Calculated properties

crystal	symmetry	system	method	result
monoclinic Ga₂B₂NAs₃	Cm	-	PET-OMAD-S (machine-learned potential)	lowest optical phonon at the zone centre (negative if imaginary) -448.1 cm⁻¹
ScMoN3	Ama2	+1.5% biaxial strain in the (100) plane	DFT (PBEsol)	lowest optical phonon at the zone centre (negative if imaginary) 97.53 cm⁻¹
monoclinic ZnHgCdS₃	Cm	-	PET-OMat-S (machine-learned potential)	bulk modulus 56 GPa
rhombohedral ZnBe₆S₂Se₅	R3m	-	DFT (PBEsol)	energy of formation -0.83 eV/atom
hexagonal Zn₆TiSc₂	P6/mmm	-	rVV10	net moment 0.06 μB/atom
NiAlF6	C2/m	on the lattice of PtAlF6	r2SCAN meta-GGA	net moment 0.12 μB/atom
SnSTe	P63mc	+1% uniaxial strain along [1-100]	r²SCAN+rVV10	density of states within about 0.2 eV of the Fermi level 0.188 states/eV per atom
cubic AuSr₂	Fm3̄m	-	HSE06 hybrid DFT	density of states within about 0.2 eV of the Fermi level 0.870 states/eV per atom; mean Fermi velocity 4.333 10⁵ m/s; shear modulus (Hill average) 5.79 GPa; Young's modulus (Hill average) 16.07 GPa; elastic constant C11 50.81 GPa; elastic constant C12 10.02 GPa